Fr$_{2}$CsAgF$_{6}$ (No. 225)
functional: HSE06
enthalpy of formation: -1.96 eV/atom

CsPSSe$_{2}$ (No. 71), -0.8% uniaxial strain along [100]
functional: r2SCAN
minimum optical phonon frequency ω$_{min}$ at the Γ point (imaginary modes negative): 28.14 1/cm

Hf$_{3}$Si$_{3}$N$_{8}$ (No. 166)
functional: HISS+SOC
calculated band gap: 2.92 eV

3R-indium monoselenide
functional: LDA
volume per atom: 27.9 Å3/atom

La$_{2}$FeZnO$_{6}$ (No. 148), at 10 GPa
functional: HSE06
remark: doubtful
calculated band gap: 2.91 eV

ordered Cs$_{0.5}$K$_{0.5}$CdAs$_{0.25}$P$_{0.75}$ (No. 8), at 2 GPa
functional: HSE06
calculated band gap: 1.03 eV

magnesium silicon phosphide (No. 8)
functional: TPSS
remark: doubtful: it includes the strain energy of another functional's geometry
enthalpy of formation: -0.41 eV/atom

RbScO2 (I-42d)
functional: MACE-MPA-0 (machine-learned potential)
remark: without LO-TO splitting
ω$_{max}$(Γ): 682 1/cm

HfTi$_{3}$CN$_{3}$ (No. 221)
functional: LDA
incompressibility: 308 GPa

YGaO$_{3}$ (No. 155)
functional: LDA
enthalpy of formation: -2.95 eV/atom

CdSnSb$_{2}$ (No. 122), -2.4% biaxial strain in the (100) plane
functional: r2SCAN
volume per atom: 34.2 Å3/atom

ordered Ga$_{0.25}$Al$_{0.75}$Sb$_{0.5}$As$_{0.5}$ (No. 25)
functional: vdW-DF2
G$_{H}$: 30.14 GPa
Hill-averaged Young's modulus: 73.66 GPa
highest Γ-point phonon frequency of the simulation cell: 319.2 1/cm
E$_{mix}$ (ref. GaAl$_{3}$As$_{4}$ and GaAl$_{3}$Sb$_{4}$, both Pmm2): 33.20 meV atom⁻¹
Poisson's ratio from the Hill-averaged bulk and shear moduli: 0.222
empirically predicted hardness H$_{V}$: 4.552 GPa